Within r²SCAN, indium gallium phosphide (InGa2P3) in C222_1 is found to have a density of 4.376 g/cc, a ⟨dNN⟩ of 2.396 Å, a unit-cell edge length a of 5.616 Å, a unit-cell parameter b of 16.76 Å, a length of lattice vector c of 5.599 Å and an average nearest-neighbor distance at the 4-coordinate P site of 2.428 Å.
YRhAgZn in F-43m was studied in SevenNet-0 (machine-learned potential), where its E_f equals -0.4 eV atom⁻¹.
Within optPBE-vdW, Sc3AlGeO8 in Cm is found to have a CBM effective mass of 0.81 m₀.
Within SOGGA, KLaS2 (potassium lanthanum sulfide) in R-3m (remark: without LO-TO splitting) is found to have a top zone-centre optical mode of 238 cm-1.
hafnium tantalum vanadium germanide (HfTaV2Ge2) in P4mm was studied in WC, where its near-Fermi-level density of states (DOS, window half-width ≈ 0.4 eV) equals 0.497 states/eV per atom.
BaMgCu intermetallic in P4/nmm was studied in HSE (remark: doubtful: it includes the strain energy of another functional's geometry), where its E_f equals 0.0 eV atom⁻¹.
Within r²SCAN, In5GaS8 in I-4 (+2% uniaxial strain along [110]) is found to have a length of lattice vector c of 7.839 Å, a density of 4.521 g/cc, a ⟨dNN⟩ of 2.467 Å, a shortest bond length from Ga to its first coordination sphere of 2.322 Å, a d_max from Ga to its first coordination shell of 2.322 Å and a mean transverse strain ε_trans of -0.492 %.
Within PET-OMat-S (machine-learned potential), titanium gallium boride (Ti2GaB6) in R-3m is found to have a c44 of 140.8 GPa, a Poisson's ratio from the Hill-averaged bulk and shear moduli of 0.209, a polycrystalline longitudinal sound velocity of 9.909 km s⁻¹, a transverse wave speed cT in a polycrystalline solid of 6.011 km s⁻¹ and a Debye temperature from elastic wave velocities of 956.9 K.